Simulation summary

1. cubic ruthenium silicide Ru₂Si in Fm3̄m: MS1 atomic volume 14.5 Å³ per atom
2. rhombohedral Ge₄SnSSe₄ in R3m, +2.25% [11̄00] uniaxial strain: PBEsol atomic volume 22.3 Å³ per atom
3. LiYRhBi in F-43m: vdW-DF atomic volume 20.4 Å³ per atom
4. orthorhombic zinc tin oxide ZnSn₂O₅ in Cmcm: PBEsol atomic volume 13.1 Å³ per atom
5. trigonal titanium aluminum silicide TiAl₂Si₂ in P3̄m1: PBEsol atomic volume 16.6 Å³ per atom
6. trigonal Si₂SeS₃ in P3̄m1: r²SCAN+D3(BJ) atomic volume 19.0 Å³ per atom
7. tetragonal Ca₂HgNAs in P4/mmm: rVV10 atomic volume 21.2 Å³ per atom
8. Ag5Sn in P-62m, +2% biaxial strain in the (0001) plane: PET-OMat-S (machine-learned potential) atomic volume 19.2 Å³ per atom